First-principles data

| Crystal | Symmetry | Functional | Average volume per atom [Å^3/atom] |
|---|---|---|---|
| Zr4GaSi | I422 | OFR2 | 19.5 |
| Mn5FeCo4 | P4/mmm | PBEsol | 11.0 |